Relaxed structures from a DFT study of S on Zn's site at the S core of the 30° Shockley partial in ZnS (F-43m)

They can include metastable forms and reference structures, such as a clean host or a free molecule. Learned potentials proposed many of the starting structures, and made any amorphous part.

The defect in the dipole's cell (S289Zn287, charge +1, net moment 1 μB), relaxed in r2SCAN:
576
Lattice="20.4859 -18.6917 0.9476 19.2474 18.6917 -1.1336 0 0 15.2456" pbc="T T T"
Zn 12.671 9.693 -0.474
Zn 25.899 9.766 -0.522
S 12.696 12.05 -0.468
S 25.906 12.082 -0.477
S 21.541 5.83 -0.369
Zn 17.096 6.583 -0.379
Zn 23.72 6.637 -0.425
S 17.101 8.925 -0.407
S 23.711 8.959 -0.441
Zn 19.301 9.709 -0.397
S 19.323 12.045 -0.375
Zn 14.917 12.802 -0.393
Zn 21.525 12.844 -0.399
Zn 21.589 3.503 -0.285
S 21.571 15.175 -0.331
Zn 17.189 15.935 -0.3
S 24.015 -0.401 -0.079
Zn 19.589 0.382 -0.091
Zn 26.143 0.442 -0.11
S 22.005 -3.503 0.092
Zn 17.57 -2.745 0.106
Zn 24.198 -2.739 0.11
S 15.394 -3.549 0.182
S 28.75 -3.434 0.213
Zn 15.452 -5.877 0.255
Zn 28.737 -5.82 0.299
S 11.171 -0.57 0.29
S 13.268 -6.675 0.384
Zn 11.119 -2.934 0.436
Zn 30.992 -2.775 0.537
Zn 8.863 -5.846 0.57
S 35.45 -3.542 0.626
S 13.003 0.21 0.568
S 8.884 -3.522 0.663
Zn 4.529 -2.708 0.758
S 31.179 -0.398 0.81
S 37.783 -0.415 0.76
Zn 35.613 0.378 0.805
S 4.622 -0.374 0.857
Zn 2.447 0.41 0.915
Zn 9.023 0.426 0.991
S 35.751 2.706 0.986
Zn 4.839 3.522 1.087
Zn 31.466 3.596 1.116
S 9.322 2.717 1.186
S 31.442 5.89 1.188
Zn 7.117 6.611 1.234
Zn 29.25 0.626 1.314
S 29.248 2.871 1.347
Zn 11.596 3.419 1.354
S 11.549 5.797 1.394
Zn 27.008 6.679 1.357
S 13.776 8.914 1.44
S 27 8.982 1.374
Zn 24.81 12.862 1.442
S 16.033 2.669 1.55
S 18.215 5.799 1.535
S 24.839 5.853 1.478
Zn 13.761 6.556 1.466
Zn 20.408 6.593 1.533
S 20.405 8.927 1.507
Zn 15.985 9.684 1.495
Zn 22.598 9.73 1.471
S 16.013 12.031 1.513
S 22.613 12.057 1.5
Zn 18.223 12.815 1.533
S 22.716 2.714 1.627
Zn 18.239 3.461 1.604
Zn 24.868 3.539 1.552
S 18.273 15.154 1.599
Zn 20.484 15.959 1.582
S 20.714 -0.406 1.826
S 27.317 -0.381 1.823
Zn 16.31 0.373 1.808
Zn 22.88 0.392 1.808
S 23.096 -15.946 2.024
S 18.688 -3.519 2.017
S 25.355 -3.485 2.034
Zn 20.872 -2.736 1.986
Zn 18.713 -15.181 2.061
S 18.766 -12.85 2.133
S 25.378 -12.827 2.108
Zn 20.973 -12.057 2.1
S 20.988 -9.721 2.124
Zn 23.193 -8.944 2.121
S 23.186 -6.6 2.09
Zn 18.749 -5.851 2.1
Zn 25.39 -5.839 2.121
Zn 14.302 -3.002 2.141
Zn 27.563 -2.748 2.082
Zn 14.41 -12.057 2.219
S 27.621 -9.722 2.18
Zn 16.588 -8.96 2.178
S 16.559 -6.636 2.168
S 29.849 -6.595 2.222
S 14.155 -0.636 2.178
S 14.392 -9.748 2.265
Zn 29.835 -8.964 2.268
Zn 12.154 -5.966 2.315
Zn 9.958 -8.961 2.403
Zn 32.077 -5.878 2.381
S 12.127 -3.67 2.355
S 32.115 -3.516 2.445
S 9.939 -6.656 2.462
Zn 34.358 -2.773 2.534
S 5.596 -3.509 2.648
Zn 7.801 -2.702 2.6
S 34.487 -0.425 2.699
Zn 32.356 0.424 2.738
Zn 38.892 0.388 2.673
S 1.336 -0.393 2.811
S 7.833 -0.389 2.777
Zn 5.693 0.417 2.788
Zn 34.699 3.514 2.902
S 32.481 2.732 3.005
S 5.932 2.751 2.996
Zn 8.19 3.464 3.099
S 8.215 5.824 3.146
Zn 30.342 6.665 3.11
S 10.451 8.938 3.239
Zn 28.108 3.634 3.266
S 28.133 5.92 3.251
Zn 10.439 6.572 3.281
Zn 12.668 9.685 3.338
Zn 25.892 9.753 3.292
S 12.693 12.043 3.344
S 25.891 12.064 3.336
S 12.744 2.645 3.364
S 14.896 5.791 3.388
S 21.536 5.824 3.441
Zn 17.095 6.573 3.435
Zn 23.716 6.629 3.386
S 17.095 8.914 3.404
S 23.704 8.949 3.371
Zn 19.296 9.703 3.414
S 19.317 12.039 3.435
Zn 14.914 12.798 3.418
Zn 21.518 12.839 3.412
S 19.403 2.704 3.526
S 25.995 2.745 3.462
Zn 14.933 3.446 3.468
Zn 21.582 3.498 3.52
S 21.56 15.171 3.478
Zn 17.187 15.933 3.511
S 17.404 -0.419 3.735
S 24.012 -0.402 3.728
Zn 19.583 0.381 3.711
Zn 26.142 0.442 3.699
S 10.921 -0.572 3.804
Zn 22.001 -15.169 3.932
S 22.005 -3.503 3.903
Zn 17.58 -2.749 3.921
Zn 24.197 -2.739 3.92
S 19.787 -15.969 3.96
S 22.064 -12.832 4.002
Zn 17.684 -12.065 4.046
Zn 24.278 -12.053 4.012
S 24.303 -9.707 4.029
Zn 19.884 -8.951 4.031
S 19.864 -6.617 4.007
S 26.524 -6.584 4.037
Zn 22.06 -5.842 3.989
S 28.75 -3.435 4.024
Zn 12.912 0.385 4.026
S 15.479 -12.859 4.115
S 17.685 -9.738 4.079
Zn 26.516 -8.944 4.077
Zn 15.46 -5.903 4.102
Zn 28.736 -5.82 4.11
S 15.423 -3.581 4.067
Zn 13.289 -8.993 4.188
S 13.274 -6.689 4.212
S 11.074 -9.725 4.295
Zn 11.025 -2.765 4.292
Zn 30.993 -2.775 4.348
Zn 8.847 -5.86 4.39
S 35.448 -3.546 4.437
S 8.835 -3.558 4.479
Zn 4.519 -2.712 4.568
S 31.18 -0.399 4.623
S 37.782 -0.417 4.571
Zn 35.613 0.376 4.616
S 4.587 -0.378 4.679
Zn 2.422 0.411 4.733
Zn 9.095 0.332 4.79
S 35.749 2.705 4.798
Zn 4.827 3.526 4.899
Zn 31.466 3.596 4.928
S 9.315 2.685 5.007
S 31.443 5.889 5
Zn 7.112 6.61 5.043
Zn 29.252 0.626 5.125
S 29.249 2.871 5.159
Zn 11.563 3.397 5.231
S 11.555 5.771 5.197
Zn 27.011 6.683 5.169
S 13.774 8.906 5.25
S 27.007 8.986 5.185
S 18.231 5.819 5.349
S 24.842 5.855 5.288
Zn 13.764 6.549 5.284
Zn 20.421 6.605 5.346
S 20.408 8.935 5.319
Zn 15.983 9.68 5.307
Zn 22.6 9.734 5.283
S 16.011 12.027 5.324
S 22.61 12.059 5.311
Zn 18.22 12.813 5.344
Zn 24.807 12.863 5.253
S 16.105 2.704 5.394
S 22.717 2.717 5.434
Zn 18.292 3.487 5.431
Zn 24.869 3.541 5.361
S 18.269 15.152 5.411
Zn 20.481 15.957 5.394
S 20.714 -0.402 5.628
S 27.317 -0.379 5.632
Zn 22.88 0.395 5.614
Zn 16.324 0.386 5.651
S 23.085 -15.946 5.835
S 18.695 -3.515 5.834
S 25.355 -3.482 5.844
Zn 20.876 -2.732 5.799
S 14.183 -0.427 5.786
Zn 18.711 -15.182 5.872
S 18.765 -12.851 5.944
S 25.371 -12.823 5.919
Zn 20.971 -12.058 5.911
S 20.988 -9.721 5.935
Zn 23.192 -8.943 5.931
S 23.186 -6.599 5.9
Zn 18.755 -5.846 5.915
Zn 25.389 -5.837 5.931
Zn 14.262 -2.753 5.943
Zn 27.563 -2.745 5.891
Zn 14.411 -12.059 6.035
S 27.618 -9.722 5.989
Zn 16.593 -8.966 5.998
S 16.572 -6.646 6.001
S 29.848 -6.596 6.032
S 14.396 -9.751 6.083
Zn 29.832 -8.965 6.077
Zn 12.16 -5.896 6.118
S 12.131 -3.604 6.133
Zn 9.965 -8.947 6.216
Zn 32.077 -5.88 6.192
S 9.954 -6.642 6.273
S 32.116 -3.517 6.257
Zn 34.359 -2.774 6.346
Zn 7.788 -2.7 6.406
S 5.582 -3.509 6.461
S 34.49 -0.426 6.513
Zn 38.885 0.387 6.488
S 1.326 -0.395 6.632
S 7.828 -0.389 6.58
Zn 5.697 0.418 6.59
Zn 32.359 0.424 6.551
Zn 34.7 3.513 6.715
S 32.482 2.733 6.817
S 5.924 2.754 6.802
Zn 8.185 3.464 6.895
Zn 30.345 6.672 6.921
S 8.212 5.827 6.951
S 10.451 8.935 7.043
Zn 28.111 3.638 7.076
S 28.137 5.924 7.063
Zn 10.438 6.566 7.082
Zn 12.667 9.684 7.148
Zn 25.898 9.761 7.101
S 25.898 12.072 7.145
S 12.754 2.672 7.181
S 14.903 5.807 7.204
Zn 17.103 6.582 7.249
Zn 23.726 6.638 7.198
S 17.098 8.922 7.217
S 23.711 8.957 7.182
Zn 19.299 9.708 7.226
S 12.694 12.042 7.154
S 19.318 12.044 7.247
Zn 14.915 12.799 7.23
Zn 21.519 12.842 7.224
S 19.432 2.715 7.349
S 25.997 2.749 7.272
Zn 14.944 3.462 7.282
Zn 21.605 3.509 7.336
S 21.547 5.834 7.253
S 21.559 15.174 7.292
Zn 17.19 15.933 7.326
S 24.016 -0.398 7.536
Zn 19.612 0.39 7.531
Zn 26.145 0.445 7.509
S 10.943 -0.54 7.599
S 17.45 -0.404 7.558
Zn 21.995 -15.168 7.744
S 22.009 -3.501 7.715
Zn 17.569 -2.731 7.732
Zn 24.2 -2.735 7.732
Zn 12.989 0.355 7.672
S 19.782 -15.97 7.771
S 22.061 -12.83 7.813
Zn 24.273 -12.049 7.823
S 24.301 -9.703 7.84
Zn 19.888 -8.951 7.845
S 19.871 -6.617 7.821
S 26.523 -6.58 7.847
Zn 22.064 -5.84 7.802
S 15.4 -3.526 7.836
S 28.749 -3.43 7.834
S 15.482 -12.86 7.929
Zn 17.687 -12.069 7.861
S 17.692 -9.743 7.896
Zn 26.513 -8.939 7.883
Zn 15.447 -5.846 7.898
Zn 28.734 -5.814 7.917
Zn 13.29 -8.968 7.995
S 13.271 -6.663 8.013
S 11.079 -9.717 8.106
Zn 11.034 -2.735 8.067
Zn 8.854 -5.845 8.194
S 35.45 -3.545 8.25
Zn 30.992 -2.773 8.158
S 8.843 -3.545 8.284
Zn 4.517 -2.707 8.379
S 31.179 -0.397 8.433
S 37.787 -0.417 8.391
Zn 35.617 0.376 8.431
S 4.591 -0.373 8.492
Zn 2.426 0.411 8.546
Zn 9.107 0.346 8.562
S 35.752 2.704 8.611
Zn 4.82 3.53 8.702
Zn 31.467 3.6 8.739
S 9.308 2.7 8.809
S 31.444 5.894 8.812
Zn 7.106 6.622 8.842
Zn 29.251 0.63 8.938
S 29.249 2.875 8.971
Zn 11.558 3.404 9.031
S 11.55 5.786 9
Zn 27.017 6.689 8.98
S 27.011 8.992 8.996
S 24.848 5.861 9.101
Zn 13.76 6.558 9.097
S 13.776 8.915 9.061
S 20.413 8.941 9.13
Zn 15.985 9.687 9.119
Zn 22.606 9.739 9.093
S 16.014 12.033 9.137
S 22.616 12.065 9.121
Zn 24.814 12.871 9.059
S 16.113 2.71 9.205
Zn 18.297 3.491 9.242
Zn 24.879 3.547 9.175
S 18.237 5.825 9.161
Zn 20.427 6.611 9.157
Zn 18.225 12.817 9.158
S 18.277 15.156 9.226
Zn 20.49 15.961 9.211
S 22.729 2.722 9.251
S 20.738 -0.399 9.445
S 27.316 -0.377 9.444
Zn 16.32 0.383 9.446
Zn 22.898 0.4 9.429
S 23.081 -15.944 9.645
S 18.697 -3.512 9.638
Zn 20.877 -2.73 9.609
S 14.174 -0.403 9.552
Zn 18.714 -15.184 9.687
S 25.368 -12.819 9.727
Zn 20.975 -12.058 9.727
S 20.992 -9.722 9.749
Zn 23.196 -8.943 9.747
S 23.189 -6.598 9.714
Zn 18.753 -5.841 9.723
Zn 25.391 -5.836 9.744
S 25.356 -3.481 9.657
Zn 14.27 -2.721 9.734
Zn 27.564 -2.744 9.704
S 18.769 -12.853 9.759
Zn 14.411 -12.05 9.843
S 27.617 -9.713 9.795
Zn 16.591 -8.952 9.802
S 16.566 -6.631 9.792
S 29.848 -6.585 9.838
S 14.395 -9.741 9.889
Zn 29.829 -8.951 9.874
Zn 12.162 -5.875 9.92
S 12.134 -3.583 9.927
Zn 9.97 -8.939 10.024
Zn 32.078 -5.875 10.001
S 9.958 -6.635 10.08
S 32.116 -3.513 10.067
Zn 34.36 -2.772 10.157
Zn 7.8 -2.692 10.203
S 5.592 -3.501 10.27
S 34.488 -0.425 10.324
Zn 38.902 0.386 10.306
S 7.849 -0.374 10.378
Zn 5.71 0.423 10.393
Zn 32.357 0.426 10.361
S 1.348 -0.392 10.458
Zn 34.7 3.515 10.525
S 32.483 2.735 10.628
S 5.918 2.76 10.606
Zn 8.167 3.492 10.679
Zn 30.346 6.676 10.732
S 8.206 5.851 10.752
S 10.447 8.971 10.844
Zn 28.112 3.641 10.89
S 28.137 5.927 10.876
Zn 10.423 6.615 10.862
Zn 25.9 9.764 10.911
S 12.742 2.706 10.971
S 14.904 5.817 11.014
Zn 23.728 6.641 11.009
S 17.103 8.929 11.028
S 23.713 8.96 10.993
Zn 12.67 9.697 10.957
Zn 19.304 9.713 11.037
S 12.696 12.053 10.964
S 25.9 12.076 10.955
Zn 14.918 12.804 11.042
Zn 21.528 12.848 11.035
S 25.999 2.75 11.088
Zn 14.94 3.469 11.08
Zn 21.606 3.512 11.148
S 21.55 5.837 11.065
Zn 17.104 6.588 11.058
S 19.326 12.049 11.059
S 21.577 15.18 11.106
Zn 17.191 15.935 11.136
S 19.435 2.719 11.162
Zn 19.623 0.394 11.336
Zn 26.146 0.446 11.325
S 17.466 -0.403 11.353
S 24.018 -0.397 11.356
Zn 12.999 0.399 11.438
S 22.007 -3.5 11.528
Zn 17.57 -2.728 11.533
Zn 24.199 -2.735 11.545
S 10.973 -0.535 11.526
S 19.79 -15.97 11.586
Zn 22.003 -15.17 11.561
S 22.067 -12.833 11.629
Zn 24.281 -12.053 11.64
S 19.868 -6.615 11.63
Zn 22.063 -5.839 11.613
S 15.406 -3.534 11.624
S 28.75 -3.432 11.647
S 15.481 -12.857 11.737
Zn 17.686 -12.064 11.67
S 17.689 -9.738 11.7
S 24.306 -9.707 11.655
Zn 19.887 -8.948 11.655
Zn 26.518 -8.942 11.699
S 26.526 -6.582 11.66
Zn 15.452 -5.85 11.696
Zn 28.737 -5.817 11.731
Zn 13.289 -8.966 11.802
S 13.271 -6.659 11.816
Zn 11.035 -2.747 11.845
S 11.079 -9.713 11.918
Zn 8.856 -5.85 11.998
Zn 30.993 -2.773 11.97
S 8.849 -3.546 12.086
S 35.451 -3.541 12.061
Zn 4.538 -2.702 12.193
S 31.179 -0.397 12.244
S 37.784 -0.415 12.199
Zn 35.614 0.378 12.24
S 4.653 -0.368 12.329
Zn 9.095 0.407 12.308
Zn 2.47 0.407 12.37
S 35.752 2.706 12.421
Zn 4.838 3.521 12.523
Zn 31.467 3.598 12.55
S 9.29 2.74 12.591
S 31.444 5.892 12.622
Zn 29.251 0.629 12.75
Zn 7.118 6.617 12.663
S 29.25 2.873 12.782
Zn 11.525 3.513 12.782
S 11.532 5.871 12.778
Zn 27.014 6.689 12.793
S 27.01 8.994 12.808
S 24.845 5.86 12.913
Zn 13.761 6.574 12.904
S 13.779 8.931 12.871
S 20.415 8.943 12.942
Zn 15.989 9.692 12.93
Zn 22.608 9.743 12.904
S 16.017 12.038 12.948
S 22.624 12.07 12.934
Zn 24.822 12.875 12.871
S 16.104 2.714 13.009
Zn 18.285 3.494 13.048
Zn 24.874 3.546 12.989
S 18.236 5.828 12.971
Zn 20.426 6.612 12.967
Zn 18.227 12.819 12.968
S 18.277 15.157 13.035
Zn 20.49 15.96 13.018
S 22.723 2.719 13.066
Zn 16.328 0.387 13.226
Zn 22.886 0.397 13.246
S 14.218 -0.428 13.265
S 20.722 -0.4 13.267
S 27.318 -0.379 13.258
Zn 20.872 -2.731 13.421
S 23.097 -15.947 13.462
Zn 18.714 -15.181 13.497
S 25.379 -12.826 13.546
Zn 20.974 -12.057 13.537
S 23.188 -6.599 13.525
Zn 18.752 -5.842 13.532
S 18.688 -3.512 13.45
S 25.356 -3.483 13.469
Zn 14.286 -2.71 13.511
Zn 27.564 -2.746 13.516
S 18.768 -12.851 13.568
S 20.991 -9.721 13.559
S 27.622 -9.717 13.613
Zn 16.591 -8.958 13.61
Zn 23.196 -8.943 13.557
S 16.565 -6.636 13.595
Zn 25.391 -5.838 13.556
Zn 14.411 -12.053 13.653
S 14.394 -9.743 13.696
Zn 29.836 -8.96 13.699
S 29.85 -6.59 13.655
Zn 12.168 -5.899 13.729
S 12.149 -3.594 13.72
Zn 9.968 -8.94 13.837
Zn 32.078 -5.875 13.814
S 9.958 -6.631 13.892
S 32.116 -3.513 13.879
Zn 34.359 -2.772 13.968
Zn 7.83 -2.708 14.012
S 5.618 -3.491 14.088
S 34.487 -0.424 14.134
Zn 38.896 0.389 14.11
S 7.999 -0.377 14.226
Zn 5.799 0.407 14.239
Zn 32.356 0.425 14.172
S 1.34 -0.393 14.253
Zn 34.7 3.515 14.336
S 5.949 2.747 14.429
S 32.482 2.734 14.439
Zn 8.194 3.489 14.5
Zn 30.343 6.669 14.543
S 8.221 5.841 14.579
S 12.644 2.821 14.665
Zn 28.109 3.637 14.7
S 28.134 5.923 14.686
Zn 10.449 6.583 14.708
S 10.453 8.95 14.672
Zn 14.843 3.458 14.835
S 14.899 5.816 14.818
S 25.997 2.747 14.898
S 19.413 2.706 14.972
S 17.416 -0.418 15.176
S 19.79 -15.968 15.396
Zn 22.005 -15.17 15.369
S 22.067 -12.832 15.438
Zn 24.28 -12.053 15.449
S 19.865 -6.616 15.44
Zn 22.061 -5.842 15.424
S 15.48 -12.858 15.548
Zn 17.685 -12.065 15.48
S 17.686 -9.738 15.512
S 24.305 -9.707 15.465
Zn 19.885 -8.95 15.465
Zn 26.518 -8.944 15.512
S 26.526 -6.584 15.473
Zn 13.289 -8.983 15.612
S 11.076 -9.72 15.728
